Simulation summary

Formula  Symmetry  Case  Theory  Remark  Result
a-Si3N4 with 4.3 NH2 sites and 4.3 NH sites per nm² of surface  -  surface N atom (bonded to 3 H and Si; donating 2 H bonds to Cl, donating an H bond to N; 0.9 Å below the adsorbate-free surface's top heavy atom) beside intact adsorbed TaCl5, adsorption density 0.86 nm⁻²  HSE06 ΔSCF on r2SCAN+rVV10 geometries  its lab check passed, but had no case like this; one small patch, and a learned potential made the glass; the surface is metastable, as it has a lower form; a bond of the surface opens  EB(N 1s) (adsorbate-free surface E_vac = 0, calibrated to one experimental line) 403.84 eV; N 1s binding energy shift relative to the substrate peak 2.76 eV
amorphous mixed oxide of indium, gallium and zinc in the atomic proportions 1:4:1  -  O atom (bonded to 3 Ga; 3.18 Å from the defect) at an O vacancy holding two H (charge +2; as one H on metal and a hydroxyl; the missing O was bonded to 1 In and 2 Ga; nearest metals Ga at 1.6 Å, Ga at 2.0 Å, In at 2.6 Å, Ga at 3.2 Å and Ga at 3.3 Å)  r2SCAN  not checked against measurements; a learned potential made the glass; without the cell's charged background, about 0.2 eV higher per unit of positive charge; with the core hole its sign may differ  initial-state O 1s core-level shift (CLS) from the mean O binding energy in the defect-free film -0.14 eV; initial-state O 1s core-level binding energy shift relative to the same atom in the defect-free structure 0.21 eV
aqueous cleavage of the Si-O bond of Si(OSi(OH)3)(OH)2-OSi(OH)3 (a cluster model of SiO2) by water  -  3 additional explicit water molecules, pure water, associative mechanism  ωB97M-V/SMD//B3LYP-D4  this method missed its lab check; in ωB97M-V/SMD it lies below a neighboring minimum, so is no barrier from that side  ΔG‡(TS1) relative to separated reactants (Si–O formation + 2 H transfers, 25 °C) 71.1 kJ/mol; TS2 free energy referenced to the free reactants (H-transfer step, T = 25 °C) 70.2 kJ/mol
polar orthorhombic (Pca21) HfO2 with La on 3.12% of the cation sites, Al on 3.12% of the cation sites and compensating vacancies on 1.56% of the O sites  -  stress-free, one quasi-random Hf30LaAlO63 cell, lowest unconstrained path found for polarization reversal in 32 formula units  r2SCAN+rVV10  not checked against measurements  ferroelectric switching barrier 38.6 meV per formula unit
the gas-phase reaction SiCl3OCH3 → SiCl3OCH2 + H  -  -  CCSD(T)//PBE0-D3(BJ)  not checked against measurements  ΔHr(T = 298 K) 413.9 kJ/mol
amorphous InGaZnO4  -  O atom (bonded to 1 In and 2 Ga; 3.23 Å from the defect) at an O vacancy holding two H (charge +2; as one H on metal and a hydroxyl; the missing O was bonded to 3 In and 1 Zn; nearest metals In at 1.8 Å, Zn at 2.0 Å, In at 2.4 Å, In at 2.6 Å and Ga at 3.5 Å)  LAK on r2SCAN geometries  such values missed their lab check; a learned potential made the glass; includes a lasting rearrangement of the glass  C_Q (e²qQ/h) of ¹⁷O 3.90 MHz
the gas-phase dissociation CFCl → CCl + F  -  -  CCSD(T)//ωB97X-D3(BJ)  not checked against measurements  energy required to break the bond at T = 0 K 4.91 eV
dysprosium-doped wurtzite GaN (4.17% of cation sites)  -  σ = 0, single SQS configuration, Ga46Dy2N48  PBEsol  not checked against measurements  thickness-extensional coupling factor squared, k_t² 2.0 %
Si(100)-(2×1):H with one H on each dimer atom  -  etch step (*Si)SiF3 + HCl(g) → *SiH + SiClF3(g) (HCl breaking the last Si-Si back bond; once the site has reacted with 2 HF), A = 1.18 nm² per surface cell  transition-state theory on RPBE//r2SCAN+rVV10  r2SCAN+rVV10 missed its lab check on barriers; a lower path may exist; other bonds change too  log10 of the rate per vacant site in s⁻¹ for barrier crossing from the gas phase, 1 Torr and 25 °C -32.7; log10 of the rate per vacant site in s⁻¹ for barrier crossing from the gas phase, 1 Torr and 250 °C -17.6; log10 of the rate per vacant site in s⁻¹ for barrier crossing from the gas phase, 1 Torr and 600 °C -9.4
a-HfO2 with an OH site density of 6.7 sites/nm²  -  reaction [C4H9O3P]H* + Ru(EtCp)2 → [C4H9O3P]Ru(EtCp)* + EtCpH (Ru(EtCp)2 = bis(ethylcyclopentadienyl)ruthenium) at a full inhibitor layer of butylphosphonic acid (bound by BuPO3H2 + OH* → PC4H10O3* + H2O; 3.3 per nm²), less one molecule per cell,, slab cell with a surface area of 1.19 nm²  rev-vdW-DF2//r2SCAN+rVV10  not checked against measurements; from a constrained structure, not a true saddle; one patch of a glass that a learned potential made  ETS relative to the separated reactants 1.62 eV; transition-state energy relative to the adsorbed state 2.78 eV
bare Ru(0001)  -  reaction HfCp2Cl2 → Hf(C5H5)2Cl* + Cl* (HfCp2Cl2 = dichlorobis(cyclopentadienyl)hafnium) at a full inhibitor layer of (dimethylamino)trimethylsilane (bound by SiMe3(NMe2) → SiC5H14N* + ½ H2; 1.9 per nm²), less one molecule per cell,, 1.57 nm² cell  r2SCAN+rVV10  not checked against measurements; from a constrained structure, not a true saddle  ETS relative to the separated reactants -1.32 eV; transition-state energy relative to the adsorbed state 0.54 eV; inhibitor-induced shift in transition-state energy (inhibited minus uninhibited surface, each at its best site) 0.93 eV
elementary step CH2NC* + O* → CHNC* + OH* on Mo(111)  -  -  rev-vdW-DF2  this method missed its lab check  activation barrier with respect to the separately adsorbed reactants 1.06 eV
bare W(110) versus amorphous Si3N4 with surface densities of 4.3 nm⁻² NH2 and 4.3 nm⁻² NH  -  initial uptake of HfCl4 after the inhibitor trimethoxy(propyl)silane (100 Pa; a layer with a one-molecule gap in each cell wherever it stays), partial pressure of the precursor: 10 Pa  transition-state theory on r2SCAN+rVV10 (no better than guessing on published processes)  this method missed its lab check on sticking probabilities; first steps on ideal surfaces, not a film's selectivity; one patch of a glass that a learned potential made; the slab has a lower form; this approach missed its lab check on selectivity  orders of magnitude by which uptake on W(110) is faster than on Si3N4 at 150 °C 0.0
amorphous SiO2 with 4.1 OH per nm²  -  reaction O-H* + RuO4 → O-RuO3(OH)* at a full inhibitor layer of methanesulfonic acid (bound by MeSO3H + OH* → CH3SO3* + H2O; 3.4 per nm²), less one molecule per cell,, 1.45 nm² cell  rev-vdW-DF2//r2SCAN+rVV10  not checked against measurements; one patch of a glass that a learned potential made; the slab has a lower form  ETS relative to the separated reactants 0.96 eV; transition-state energy relative to the adsorbed state 1.44 eV; inhibitor-induced shift in transition-state energy (inhibited minus uninhibited surface, each at its best site) 0.25 eV; reaction energy from the separated reactants to the adsorbed products 0.75 eV
Si2N2O  Cmc21  H migration by the interstitial mechanism, path: the lowest for long-range travel along one line, charge +1  PBEsol  a rival form or path lies close; not checked against measurements  pressure derivative of the migration barrier, dE_m/dP 4.6 Å³; dE_m/dε for in-plane biaxial strain, (001) plane (ε > 0 in tension) -50 meV/%; strain sensitivity of the diffusion (migration) barrier, ∂Em/∂ε, uniaxial stress along [100], tension positive 11 meV/%
H_i defect in amorphous In-Ga-Zn oxide, cation ratio In:Ga:Zn = 1:3:6  -  averaged across sites  HSE06 (relaxed in HSE06)  a learned potential made the glass; not checked against measurements  lowest single-hop barrier, charge +1, proton hopping to another O 0.72 eV